DFT (PBEsol) run on Ag₂Co₂Cu(001) slab (No. 12), 5.5-Å-thick slab finished: density of states within about 0.2 eV of the Fermi energy = 1.228 states/eV per atom, spin polarization near the Fermi level = -72.25 %, largest atomic spin magnetic moment = 1.783 Bohr magnetons
HSE06 hybrid DFT run on Cl₆Rb₂Re(111) slab (No. 225), 23.0-Å-thick slab (remark: not the ground state) finished: IP = 6.53 eV
PBE0 run on NbVI6 (P-31m), neutral Ar interstitial, 24-atom cell (remark: doubtful: the cells may be in different spin or electronic states, so their differences needn't come from the stated change) finished: calculated largest energy gap near the Fermi level = 1.695 eV, calculated ε(lowest unoccupied) − ε(highest occupied) = 1.695 eV, total spin moment m_s of the cell = 10 Bohr magnetons, largest atomic spin magnetic moment = 2.487 Bohr magnetons
r2SCAN meta-GGA run on Cr5Ir (P4/mmm), Fe substituting for Ir, 1 in 4 (remark: doubtful) finished: density of states within about 0.4 eV of the Fermi energy = 0.571 states/eV per atom, spin polarization near the Fermi level = 76.61 %, total spin moment m_s of the cell = 11.18 Bohr magnetons, largest atomic spin magnetic moment = 2.712 Bohr magnetons